Calculated properties

| compound | symmetry | system | functional | remark | result |
|---|---|---|---|---|---|
| gas-phase dissociative ionization e⁻ + Ni(CO)3(CNMe) → Ni(CO)2(CNMe) + CO⁺ + 2 e⁻ | - | CNMe: methyl isocyanide | PBE0-D3(BJ)//ωB97X-D3(BJ) | not checked against measurements | reaction threshold energy from thermochemistry at 0 K 15.09 eV |
| non-resonant production of the fragment ion pair Ni⁻ + CO⁺ by electron impact on gaseous Ni(CO) | - | - | CCSD(T)//ωB97X-D3(BJ) | not checked against measurements; some of this molecule's thresholds have a large triples correction | reaction threshold energy from thermochemistry at 0 K 14.83 eV |
| 180° wall with an (010) wall plane in the polar o-phase (Pca2_1) of HfO2 | - | with the tetragonal pattern reversed and the polar layers in register, which is locally Pbca, strained across the polar axis by 0% along a and +3% along b | LDA on r2SCAN+rVV10 geometries | not checked against measurements | σ_DW -14 mJ/m²; coherent domain-wall motion barrier per step, with O kept in its cation tetrahedron 584.7 mJ/m² |
| metal-ferroelectric-metal stack of (111)-oriented Pca2_1 Hf0.5Zr0.5O2 and Pt(111) electrodes at zero bias | - | 6 cation planes thick, ordered alloy, fcc Pt strained to fit the film, abrupt single-domain model, polarization counted from cubic fluorite, polarized from bottom to top, with one O vacancy in the outermost layer at the top interface, one per 45 Å², neutral cell | LDA on r2SCAN+rVV10 geometries | not checked against measurements; an electrode reconstructed | uncorrected vacancy formation energy referenced to O2 at 0 K 3.02 eV |
| MoOF adsorbed on Mo(111) | - | - | detailed balance with unit sticking on RPBE//rev-vdW-DF2 | the same calculation in rev-vdW-DF2 missed its lab check on binding energies | log₁₀ of the desorption rate coefficient in s⁻¹ at 200 °C -36.7; log₁₀ of the desorption rate coefficient in s⁻¹ at 300 °C -27.1; log₁₀ of the desorption rate coefficient in s⁻¹ at 400 °C -20.3 |
| Al2O3 bulk phase | R-3c | etch reaction 1/2 Al2O3(s) + 3 Hdmae(g) → Al(dmae)3(g) + 1.5 H2O(g) (dmae = 2-dimethylaminoethoxide) | rev-vdW-DF2//r2SCAN+rVV10 | only r2SCAN+rVV10 has a lab check's verdict | total reaction energy per atom removed 0.57 eV |
| amorphous InGaZnO4 | - | O atom (neighbours In at 2.08 Å (which has 5 O), In at 2.12 Å (4 O), In at 2.38 Å (4 O); H at 2.25 Å; 2.16 Å from the defect) at an O vacancy holding one H (charge -1; as H on metal; the missing O was bonded to 3 In and 1 Ga; nearest metals In at 1.6 Å, In at 1.8 Å, In at 2.2 Å, Zn at 3.5 Å and Ga at 3.6 Å) | r2SCAN | not checked against measurements; a learned potential made the glass; metals trap two of the electrons, and in HSE06 such forms are almost never as stable as charge +1; without the cell's charged background, about 0.2 eV higher per unit of positive charge; with the core hole its sign may differ | initial-state O 1s core-level binding energy shift relative to the O average in the defect-free film -0.62 eV; ΔE_B(O 1s, initial state) with respect to the same site in the defect-free cell -0.59 eV |
| the gas-phase dissociative ionization e⁻ + TaMeCl → TaMe + Cl⁺ + 2 e⁻ | - | - | B2GP-PLYP-D3(BJ)//ωB97X-D3(BJ) | not checked against measurements; a ground state's spin is unsure | reaction threshold energy from thermochemistry at 0 K 17.68 eV |
| the reaction Ru(acac)* + O* → Ru(CH3C(O)CHC(CH2)O)* + OH* on Ru(10-15) | - | acac: acetylacetonate | harmonic transition-state theory on RPBE//rev-vdW-DF2 | - | 200 °C forward rate constant per site at unit coverages, log10(k/s⁻¹) -5.3; 300 °C forward rate constant per site at unit coverages, log10(k/s⁻¹) -2.3; 400 °C forward rate constant per site at unit coverages, log10(k/s⁻¹) -0.1; log10 of the site-normalized backward rate constant in s⁻¹ at unit coverages, 300 °C -3.5 |
| a-InGaZnO (In:Ga:Zn = 4:1:1) | - | O atom (neighbours In at 2.06 Å (which has 4 O), Ga at 2.14 Å (5 O), In at 2.19 Å (5 O), Zn at 2.28 Å (5 O); 2.59 Å from the defect) at an O vacancy (charge +2; the missing O was bonded to 3 In and 1 Ga; nearest metals In at 2.2 Å, In at 2.4 Å, Ga at 2.6 Å, In at 2.8 Å and In at 3.8 Å), 1 eV broadening, energy scale calibrated to ZnO's measured peak | LAK with a full core hole on r2SCAN geometries | such values missed their lab check; a learned potential made the glass | X-ray absorption peak energy E_p (O K edge, 5th of 5 peaks) 546.1 eV |
| dehydrated amorphous SiO2 surface exposing strained silicon atoms and bearing 1.4 free OH groups per square nanometer | - | N atom (bonded to N and C, and to Si of the surface) of intact adsorbed benzotriazole, coverage 0.69 per nm² | PBEsol ΔSCF on r2SCAN+rVV10 geometries | not checked against measurements; one small patch, and a learned potential made the glass; the surface is metastable, as it has a lower form | core-level N 1s binding-energy shift (relative to N bonded to N and C in gaseous benzotriazole) 2.33 eV |
| diffusion of Te along the fcc Ag Σ5 (210)[001] symmetric tilt GB | - | - | r2SCAN | this method missed its lab check | energy difference between substitutional Te and the most stable state of Te there 0.00 eV; relative energy of the substitutional Te–vacancy pair on Ag sites, referenced to the most stable Te state there 0.18 eV; energy penalty for Te as an interstitial or interstitialcy relative to its most stable state there 0.18 eV |
| interstitial O in amorphous In-Ga-Zn-O with an In:Ga:Zn atomic ratio of 1:3:2 | - | at a site where it rests at charge 0 as a peroxide ion, with O bonded to Ga at 1.87 Å, Zn at 2.03 Å, and O bonded to Zn at 2.13 Å, In at 2.20 Å | HISS | a learned potential made the glass; not checked against measurements, and a related check on crystals missed; a single hole may be bound too weakly; one site in one model; includes a lasting rearrangement of the glass | (0/−1) CTL below the CBM 1.05 eV; (0/−1) CTL above the VBM 2.72 eV |
| AlNi | Pm-3m | hafnium diffusion via vacancies, on Al's site, paired with a vacancy of Al | PBEsol on r2SCAN geometries | the same calculation in r2SCAN missed its lab check; an upper bound | activation energy for diffusion with a frozen-in vacancy concentration 1.71 eV |
| aqueous [Si(C2H4NO2)2(OH)2] | - | octahedral, singlet, ligand bound by 2 amine N and 2 carboxyl O; ligand, in any protonation state: glycinate | B3LYP-D4/C-PCM with 12 explicit outer waters | - | mean coordination bond length ⟨Si–O(carboxyl)⟩ 1.835 Å; Si–N(ligand amine) distance (mean) 1.929 Å; ⟨r(Si–O_OH)⟩ 1.714 Å; number of hydrogen bonds accepted from the solute by outer-shell water molecules 4; hydrogen-bond number N_HB (donor: outer waters, acceptor: solute) 5 |
| reaction HCOOH* → CHOH* + O* on Rh(211) precovered with 1.7 hfac per nm² | - | 1.78 nm² cell, hfac: hexafluoroacetylacetonate | r2SCAN+rVV10//rev-vdW-DF2 | not checked against measurements; the search may have missed a lower arrangement of the layer; the slab's lower magnetic state isn't used | ΔE_r (each adsorbed species calculated separately) 0.16 eV |
| 3C-CSi | F-43m | As_i center, charge +5, no free-carrier scattering, 1e20 defects/cm³ | HSE06 (partly with r2SCAN force constants) + T-matrix and Boltzmann transport | the same calculation in r2SCAN missed its lab check on dopants that give free carriers; the defect's scattering is probably a little low | mean phonon-defect scattering rate τ⁻¹ at 2 THz from the force-constant perturbation V_K alone 0.11 ns⁻¹; mean phonon-defect scattering rate τ⁻¹ at 3 THz from the force-constant perturbation V_K alone 0.78 ns⁻¹; mean phonon-defect scattering rate τ⁻¹ at 4 THz from the force-constant perturbation V_K alone 3.4 ns⁻¹; mean phonon-defect scattering rate τ⁻¹ at 6 THz from the force-constant perturbation V_K alone 25 ns⁻¹; mean phonon-defect scattering rate τ⁻¹ at 8 THz from the force-constant perturbation V_K alone 160 ns⁻¹; mean phonon-defect scattering rate τ⁻¹ at 12 THz from the force-constant perturbation V_K alone 270 ns⁻¹ |
| HF-promoted aqueous hydrolysis of the Si–H bond in a SiH(SiH3)2-H cluster representing silicon | - | 3 further explicit waters, etchant at 1 mol/L, associative path | r2SCAN-D4/SMD//B3LYP-D4 | this method missed its lab check | largest free energy barrier at 25 °C measured from the reactants or any preceding minimum 127.0 kJ/mol; log10(k_Eyring/s⁻¹) per bond at 25 °C with 1 mol/L etchant -9.5 |
| Ru(EtCp)2 adsorbed on bare TiN(100) | - | coverage 0.86 per nm², intact | r2SCAN+rVV10 | this method missed its lab check | E_ad (negative values indicate attraction to the surface) -1.08 eV |
| 3C-SiC (F-43m) with Te on 1.56% of the Si sites (7.6×10²⁰ cm⁻³) | - | periodic array of neutral dopants, at the undoped r2SCAN lattice, no spin-orbit coupling | r2SCAN | not checked against measurements | band velocity at the Fermi surface normalized to the undoped band's (corrected for the dopant array's band folding) 0.98; Fermi-surface spectral weight of the unfolded band 90 %; fraction of the band's weight on tellurium at the Fermi surface 12 %; contribution of the replaced host atom to the band at the Fermi surface before doping 1.1 % |
| p(2×2) asymmetric-dimer reconstruction of clean Si(100) | - | surface Si atom (bonded to 3 Si, and to Si of the adsorbate; 0.3 Å below the adsorbate-free surface's top heavy atom) beside reacted SiF4 (split into F3Si (on Si) and F (on Si)), coverage 0.85 per nm² | HSE06 ΔSCF on r2SCAN+rVV10 geometries | its lab check passed, but had no case like this; other products may be lower | Si 2p3/2 core-electron binding energy (CEBE) from the adsorbate-free substrate's vacuum level on a scale anchored to one measured line 104.61 eV; ΔE_B(Si 2p3/2) relative to the substrate line 0.31 eV |
| beta-Ga2O3 | - | Er_Ga center, on the 4i site with 6 O neighbours at a mean 2.00 Å | r2SCAN | this charge state isn't settled | shortest Er–O bond length, q = +1 2.12 Å; Er off-site displacement, q = +1 0.21 Å |
| (0001) face of wurtzite-structure ZnO after hydroxylation, carrying 5.6 OH bridges per nm² | - | surface Zn atom (bonded to 3 O, and to S of the adsorbate; 1.1 Å below the adsorbate-free surface's top heavy atom) beside reacted EtSH (split into C2H5S (on Zn) and H (on O)), coverage 0.92 per nm² | PBEsol ΔSCF on r2SCAN+rVV10 geometries | its lab check passed, but had no case like this; the slab has an unscreened polarization field; the slab's own field lowers the top's lines by roughly 0.2 eV against the substrate's; other products may be lower | ΔE_B(Zn 2p3/2) relative to the substrate line 0.35 eV |
| the reaction CCHCHCHC* → CHCHC* + CHC* on Al-terminated γ-TiAl(110) | - | - | harmonic transition-state theory on optB88-vdW//rev-vdW-DF2 | the same calculation in rev-vdW-DF2 missed its lab check on barriers; a much lower path may exist | lg(k_fwd/s⁻¹) at 200 °C -2.6; lg(k_fwd/s⁻¹) at 300 °C 0.0; lg(k_fwd/s⁻¹) at 400 °C 1.8; log10 of the site-normalized backward rate constant in s⁻¹ at unit coverages, 300 °C 4.1 |
| CaPdSn | Pnma | r2SCAN structure, axes b < a < c | r2SCAN + spin-orbit coupling | - | mean Fermi velocity v_F 6.05 ×10⁵ m/s |
| SiBr2 adsorbed on Si-terminated TiSi2(111) (Strukturbericht C54) | - | - | r2SCAN+rVV10//rev-vdW-DF2 | the same calculation in rev-vdW-DF2 missed its lab check; some starts fell apart, so it may be short-lived | adsorption energy, with more negative values meaning stronger binding -2.28 eV; reaction energy to form it from the gases HBr, SiH4 and H2 -2.22 eV |
| ZrO2:Al (Pca2₁, 6.25% cation-site substitution, 1.56% of O sites vacant for charge balance) | - | stress-free, one quasi-random Zr30Al2O63 cell, single domain, axis 1 the long one and 3 along the polarization as counted from fluorite | PBEsol | not checked against measurements | elastic tensor component C11 307 GPa; elastic tensor component C22 366 GPa; elastic tensor component C33 374 GPa; elastic tensor component C23 127 GPa; elastic tensor component C13 97 GPa; elastic tensor component C12 124 GPa |
| short-circuited Ru(0001)/Hf0.5Zr0.5O2(111)/Ru(0001) capacitor with a polar Pca2_1 film | - | 6 cation planes thick, ordered alloy, hcp Ru strained to fit the film, abrupt single-domain model, polarization counted from cubic fluorite, with Y in place of all the outermost cations and 1/2 O removed for each outermost cation at its top interface, polarized away from the top interface, at the interface that the polarization points toward | r2SCAN+rVV10 | not checked against measurements | O(film)–Ru(electrode) contacts per unit interface area 6.6 per nm²; minimum distance between O in the film and Ru in the electrode 2.05 Å; mean contact distance d(O_film–Ru_electrode) 2.09 Å; Zr(film)–Ru(electrode) contacts per unit interface area 17.7 per nm²; minimum distance between Zr in the film and Ru in the electrode 2.98 Å; mean contact distance d(Zr_film–Ru_electrode) 3.42 Å |
| Ta2O5 with an amorphous structure | - | reaction Ta-O + HF → Ta-F + H-O of one molecule with one Ta-O bond, at one 2.01 Å bond picked for a low transition state, with the attacked Ta bonded to 5 O, and the leaving O to 3 Ta at angles of 100° and 141° to the bond | transition-state theory on r2SCAN+rVV10 | not checked against measurements; a learned potential made the glass; the search is unsure in glasses with a metal; the attacked bond doesn't fully break; no tunnelling or back reaction | log10 of the reaction rate constant k in s⁻¹ at 400 °C, starting from the molecular precursor state beside the bond 9.7; log10 of the reaction rate per bond in s⁻¹ at 400 °C, in equilibrium with the gas at 1 bar 7.3; log10 of the reaction rate constant k in s⁻¹ at 900 °C, starting from the molecular precursor state beside the bond 11.0; log10 of the reaction rate per bond in s⁻¹ at 900 °C, in equilibrium with the gas at 1 bar 6.5 |
| amorphous Ga-Zn oxide (Ga:Zn = 1:2) | - | Ga atom (neighbours O at 1.84, 1.85, 1.88 and 1.95 Å; nearest metal Zn at 2.81 Å; 2.1 Å from the defect) at an O vacancy holding one H (charge 0; as H on metal; the missing O was bonded to 3 Ga; nearest metals Ga at 1.7 Å, Ga at 1.9 Å, Ga at 2.1 Å, Zn at 2.6 Å and Zn at 3.4 Å) | LAK on r2SCAN geometries | a learned potential made the glass; it may ionize in a larger cell; this form is never the stable one in HSE06 | s-orbital spin population in the atom's PAW sphere 0.009 electrons; p contribution to the atom's net spin in its projector augmented-wave (PAW) sphere 0.013 electrons; n_d↑ − n_d↓ in the atom's PAW sphere 0.009 electrons |
| the gas-phase reaction Sr(hfac)2 + H2O → Sr(OH)(hfac) + Hhfac | - | hfac: hexafluoroacetylacetonato | ωB97M-V//PBE0-D3(BJ) | not checked against measurements | 298 K reaction enthalpy 150.5 kJ/mol; Gibbs free energy of reaction at 298 K and 1 bar 134 kJ/mol; Gibbs free energy of reaction at 500 K and 1 bar 120 kJ/mol; Gibbs free energy of reaction at 700 K and 1 bar 106 kJ/mol |
| amorphous Si3N4 with 4.3 NH2 and 4.3 NH per nm² | - | reaction N-[C3H7Cl2Si]* + Ru(EtCp)2 → N-Ru(EtCp)* + [C3H7Cl2Si]EtCp (Ru(EtCp)2 = bis(ethylcyclopentadienyl)ruthenium) at a full inhibitor layer of trichloro(propyl)silane (bound by Si(nPr)Cl3 + H* → SiC3H7Cl2* + HCl; 2.6 per nm²), less one molecule per cell,, 1.16 nm² cell | optB88-vdW//r2SCAN+rVV10 | not checked against measurements; a spectator ligand has slipped on or left its metal; from a constrained structure, not a true saddle; its edge-sharing tetrahedra may be unusually reactive; one patch of a glass that a learned potential made; the slab has a lower form | saddle-point energy relative to the isolated reactants 2.64 eV; ΔE‡ (from the adsorbed state) 3.64 eV |